Computed values

Q: What does r²SCAN give for Mg2Ti2WN5 in P63/mmc?
A: The ωp,mid/ωp,max (principal values) is 1, the solar absorptance of a flat surface is 65 %, the visible light transmission (VLT) at 10 nm film thickness is 58 %, the −ε1/ε2 at 633 nm is 0.00, the R(633 nm) is 29 % and the reflectivity difference ΔR between polarisations at λ = 633 nm is 1 points.

Q: What does a learned potential, harmonic, on a structure that the potential relaxed and DFT didn't give for Bi(IO3)(SO4) in P21/c?
A: The wavenumber of the lowest-lying q = 0 optical phonon computed with an ML potential (negative for an unstable mode) is 44 1/cm, the ML-potential frequency of the top Gamma-point phonon excluding the LO shift is 1193 1/cm, the phonon ω_min over cell-doubling q (ML potential, < 0 if imaginary) is 28 1/cm, the wavenumber of the largest imaginary mode from a machine-learned force field (written as negative, 0 if absent) is 0 1/cm, the MLIP maximum phonon frequency is 1251 1/cm and the first moment of the normalised phonon DOS from a machine-learned potential is 429 1/cm.

Q: What does G0W0 from r2SCAN give for TaWC2 in P63/mmc?
A: The τe at 2 eV (G₀W₀) is 6.3 fs, the G0W0 electron inelastic mean free path at 2 eV is 2.6 nm, the G0W0 electron inelastic mean free path at 5 eV is 0.8 nm, the G0W0 hole lifetime at 2 eV is 17.4 fs and the inelastic mean free path (IMFP) of 2 eV holes from G₀W₀ is 6.3 nm.

Q: What does HSE06+D3 give for PbSnTeSe in R3m?
A: The calculated E_gap is 0.24 eV.

Task: estimate the r2SCANh result for HfTiO4 in P-1 (remark: without LO-TO splitting).
Answer: top zone-centre optical mode 813 1/cm

Task: estimate the r²SCAN result for Ti4FeSb2 in I4/mcm.
Answer: ωp,mid/ωp,max (principal values) 0.42, solar absorptance of a flat surface 46 %, visible light transmission (VLT) at 10 nm film thickness 21 %, −ε1/ε2 at 555 nm 0.00, R(555 nm) 53 % and reflectivity difference ΔR between polarisations at λ = 555 nm 5 points

Q: What does r2SCAN+DMFT at 600 K with no U on the anions give for calcite-type VBO3 in R-3c (double counting: following, bands: r2scan, kelvin: 600, wavelength: 633)?
A: The R(633 nm) from DMFT is 11 %, the DMFT absorption coefficient at 633 nm is 0.8 per μm, the E(α = 5 μm⁻¹) in DMFT (insulator) is 3.9 eV and the DMFT solar absorptance of a 200 nm film is 32 %.

Task: estimate the r2SCAN+rVV10 result for SiTeSe in I212121.
Answer: ΔHf -0.28 eV/atom

Q: What does r²SCAN give for the (021) surface of ScO in Pmmn?
A: The work function Φ is 3.84 eV.

Q: What does r²SCAN give for Sc8MoB12O3 in P-3m1?
A: The mean atomic volume is 10.1 Å^3/atom.

Task: estimate the r2SCAN, with independent particles result for Re3H in R-3c (gap: HSE06, wavelength: 365, period: 100, width: 30, height: 150).
Answer: film refractive index at 365 nm 4.48 and film k at 365 nm 3.45

Q: What does r²SCAN give for CaSc7O8 in Fm-3m?
A: The net magnetization is 0.00 μ_B/atom.